Computed values

With HSE06, we obtain for AgGa₂Te₃I (Cm) a computed minimum vertical gap between the valence and conduction bands of 1.33 eV.